hexagonal Nb2FeAl3 [P6_3/mmc, no. 194] / DFT (r2SCAN) / volume-specific absorption cross-section σ_abs/V of a small sphere in H₂O (400–700 nm) 12 μm²/μm³ / volume-specific absorption cross-section σ_abs/V of a small sphere in H₂O (700–1350 nm) 4.5 μm²/μm³
NbCr [Pm-3m] / DFT (r2SCAN) / nearest-neighbour Nb–Cr distance 2.69 angstrom
monoclinic LaAm2N3 [C2/m, no. 12] / DFT (r2SCAN) / magnetic moment at the La site 0.08 Bohr magnetons
K2FeCl4 [P21] / r2SCAN+U+rVV10 / nearest-neighbour Fe–Cl distance 2.30 angstrom / nearest-neighbour K–Cl distance 3.11 angstrom
tetragonal AgCdInF6 [P4_2nm, no. 102] / DFT (r2SCAN) / valence-band hole effective mass within the ab plane 3.3 m_e
BaSnS3 [C2/c] / r2SCAN+rVV10 / average Bader volume per Ba atom 27.4 Å3 / average Bader volume per Sn atom 14.2 Å3 / average Bader volume per S atom 28.8 Å3
tetragonal Li2NpPuN4 [I-4m2, no. 119] / DFT (r2SCAN) / average electron effective mass 2.00 m_e
monoclinic SrAgF5 [C2/c, no. 15] / DFT (r2SCAN) / nearest-neighbour Ag–F distance 2.02 angstrom / nearest-neighbour Sr–F distance 2.36 angstrom
monoclinic CsScP2SeS6 [C2, no. 5] / r2SCAN+rVV10 / effective mass of holes at an angle of 12° to [10−1] 1.3 m_e / effective mass of holes at an angle of 4° to [101] 2.1 m_e / m_h* (∥ b) 6.5 m_e
triclinic C16H4N2S2F6 [P-1, no. 2] / r2SCAN+rVV10 / band-gap shift per unit pressure -40.8 meV/GPa / computed hydrostatic deformation potential of the gap (dE_g/dlnV) 0.56 eV / computed volume deformation potential of the minimum direct band gap 0.27 eV / B 13.7 GPa
triclinic CrVI4 [P-1, no. 2] / r2SCAN+U+rVV10 / Weiss temperature 39 K
orthorhombic TiRhIrPt [Pmmm, no. 47] / DFT (r2SCAN) / avg. Bader charge (Ti) 1.63 e / avg. Bader charge (Rh) -0.28 e / avg. Bader charge (Ir) -0.62 e / avg. Bader charge (Pt) -0.74 e
monoclinic Ba8PtSi2O14 [C2/m, no. 12] / DFT (r2SCAN) / Ba 5p electron count per atom (filled states) 5.9 / centre of gravity of the occupied Ba 5p states with respect to the top of the valence band -11.61 eV / Pt 5d electron count per atom (filled states) 7.7 / centre of gravity of the occupied Pt 5d states with respect to the top of the valence band -3.32 eV / Si 3p electron count per atom (filled states) 0.9 / centre of gravity of the occupied Si 3p states with respect to the top of the valence band -4.56 eV
rhombohedral SrMn4S8 [R-3m, no. 166] / DFT (r2SCAN) / Mn 3d electron count per atom (filled states) 5.2 / occupied Mn 3d band centre relative to E_F -3.89 eV / S 3p electron count per atom (filled states) 4.8 / occupied S 3p band centre relative to E_F -3.64 eV
cubic Ba2AgTeO6 [Fm-3m, no. 225] / hybrid DFT (HSE06) / computed E_g (one spin channel) 2.80 eV
orthorhombic Ba3WN4 [Pnma, no. 62] / DFT (r2SCAN) / ΔE(VB1–VB2) 0.00 eV